Calculated properties

methylated amorphous SiO2 as a model for SiOCH, with 2.8 Si–CH3 nm⁻² and 1.4 OH nm⁻², reaction O-H* + Ru(PhEt)(Et-chd) → O-Ru(PhEt)(Et-chd·H)* (Ru(PhEt)(Et-chd) = (1-ethyl-1,4-cyclohexadiene)(ethylbenzene)ruthenium) at a full inhibitor layer of (dimethylamino)trimethylsilane (bound by SiMe3(NMe2) + H* → SiC3H9* + C2H7N; 0.7 per nm²), A = 1.45 nm² per cell
functional: optB88-vdW//r2SCAN+rVV10
remark: not checked against measurements; a spectator ligand has slipped on or left its metal; one patch of a glass that a learned potential made; the slab may have a lower form
transition-state energy relative to the separated reactants: 0.89 eV
increase in TS energy caused by the inhibitor, relative to the uninhibited surface, each at its best site: 0.72 eV